| Compound | System | Functional | Remark | Computed bandgap energy (counting any defect levels) [eV] |
|---|---|---|---|---|
| Be-doped wurtzite ZnO with Be on 16.7% of cation sites | σ = 0, single SQS configuration, Zn₄₀Be₈O₄₈ | HSE06 on r²SCAN+rVV10 geometries | this method missed its lab check | 3.10 |